DFT results

crystal  space group  system  functional  remark  result  measured
SnPdTe  F-43m  -  HSE06  -  Poisson's ratio (Hill average) 0.374; longitudinal speed of sound in a polycrystal 3.629 km/s; transverse speed of sound in a polycrystal 1.629 km/s; elastic Debye temperature 188.3 K  -
FeAsTe  P21/c  -  PBEsol+DMFT  -  largest lasting moment of a d shell in the paramagnet 0.061 μB; largest instantaneous moment of a d shell 1.604 μB  -
PdHf2Te3Se3  R3  -  r²SCAN+rVV10  -  formation energy -0.9 eV/atom  -
Bi2GeO5  Cmc21  +3% biaxial (001) strain at constant perpendicular cell length  r²SCAN  -  energy relative to the unstrained cell 14.05 meV/atom; mean in-plane stress, positive in tension 4.661 GPa  -
MgRb2CsBr5  Immm  -  PET-MAD-S 1.6+D3(BJ) (machine-learned potential)  without LO-TO splitting  highest zone-center phonon 242 cm-1  -
SnAlLa  P-6m2  -  SCAN  -  density of states within about 0.2 eV of the Fermi level 0.210 states/eV per atom  -
Sb2S2Se  R-3m  external pressure of 1.5 GPa  CHGNet 0.3.0+D3(BJ) (machine-learned potential)  doubtful: it relaxed to a cell whose proportions differ from the given one's by over 8%  volume 23 Å³/atom  -
AlGaHgSe4  I-4  -  r²SCAN  -  static dielectric constant 12  -
ZnBe3Se4  P-43m  external pressure of 2.5 GPa  LAK  -  theoretical smallest direct gap 3.494 eV  -
Sn3Pt3Zr2Hf  Amm2  -  HSE06  -  theoretical band gap 0.0 eV  -
cubic barium zirconium oxide  -  uniaxially strained by +2% along [001]  rigid-ion Morse (force field)  -  energy relative to the unstrained cell 5.850 meV/atom; uniaxial stress, positive in tension 6.115 GPa  -
Zr6PtAl2  P-62m  -  PBEsol  -  volume 20 Å³/atom  -
AlHf2C  R-3m  -  PET-OMAD-S (machine-learned potential)  -  elastic constant C44 76.31 GPa; Poisson's ratio (Hill average) 0.229; longitudinal speed of sound in a polycrystal 4.794 km/s; transverse speed of sound in a polycrystal 2.843 km/s; elastic Debye temperature 369.8 K  -
hafnium monosilicide (HfSi)  Cmcm  -  r²SCAN  without LO-TO splitting  highest zone-center phonon 417 cm-1  -
AlGa5InP7  R3m  -  PBEsol  -  formation energy -0.4 eV/atom  -
AlBN2  P-4m2  -  HSE06  -  theoretical smallest direct gap 4.443 eV  -
ordered Sc0.375In0.375Ga0.25N  P2/m  -  PET-OMat-S+D3(BJ) (machine-learned potential)  without LO-TO splitting  highest zone-center phonon 624 cm-1  -
Ba2LaNbO6  C2/m  -  r²SCAN  -  formation energy -3.3 eV/atom  -
bismuth antimonate (BiSbO4)  P1  -  r²SCAN+D3(BJ)-ATM  -  mean electronic relative permittivity 5.600; long-wavelength refractive index (mean over directions) 2.366  -
CoMg2Sr3O6  C2  -  MACE-MPA-0 (machine-learned potential)  -  volume 16 Å³/atom  -
coesite (SiO2)  C2/c  +2.4% biaxial strain in the (100) plane, other dimensions held  r²SCAN  -  lowest optical phonon at the zone centre (negative if imaginary) 79.08 cm⁻¹; mean electronic relative permittivity 2.503; long-wavelength refractive index (mean over directions) 1.582  unstrained SiO2 (amorphous): electronic permittivity = 2.25; unstrained SiO2 (coesite, C2/c): refractive index = 1.6 (at 589 nm)
K5H4F  R-3m  -  r²SCAN+D3(BJ)  -  formation energy -0.9 eV/atom  -
Sn3Ag2Ca  P6/mmm  -  PBEsol  -  density 6.726 g/cm³; mean distance to the nearest neighbour 2.994 Å; lattice constant a 6.247 Å; lattice constant c 4.471 Å; mean distance from the Ca site to its 18 nearest neighbours 3.763 Å  -
ScAg2BSe4  I-4  -  MACE-MPA-0 (machine-learned potential)  -  bulk modulus 53 GPa  -
ZnWN2  P63/mmc  -0.75% biaxial strain in the (10-10) plane  r²SCAN  -  theoretical band gap 0.5 eV  -
Au3Ca2Sr  P4/mmm  -  HSE06  -  volume 26 Å³/atom  -
Ca2Cu3Sn  R-3m  on the lattice of Ca2Pt3Sn  PBEsol  -  density of states within about 0.2 eV of the Fermi level 0.438 states/eV per atom; Drude plasma energy (mean over directions) 4.747 eV; Drude plasma energy (in the basal plane) 4.246 eV; Drude plasma energy (along c) 5.617 eV; resistivity times mean free path, ρλ (mean over directions) 15.48 10⁻¹⁶ Ω m²; resistivity times mean free path, ρλ (in the basal plane) 18.34 10⁻¹⁶ Ω m²  -
ordered Al0.25Ga0.75P0.25As0.25Sb0.5  Pm  -  HSE06  -  electron effective mass 0.13 m_e  -
SrSnSb2O8  C2/m  -  r²SCAN+D3(BJ)-ATM  -  formation energy -1.8 eV/atom  -
FeInBaF6  P3m1  -  r²SCAN+rVV10  -  largest spin moment on one atom 4.138 μB  -
In2PtLi  Fm-3m  -  MS2  -  volume 17 Å³/atom  -
GaCuMg4  I422  (100) in-plane biaxial strain of -1.5%  HSE06  doubtful  energy relative to the unstrained cell 0.853 meV/atom  -